amorphous Al3Lu (a-Al3Lu), melt-quenched | DFT-PBEsol (remark: a learned potential made the glass) | shortest distance from Lu to the nearest Lu: 3.09 Å | shortest distance from Lu to the nearest Al: 2.77 Å | shortest distance from Al to the nearest Al: 2.50 Å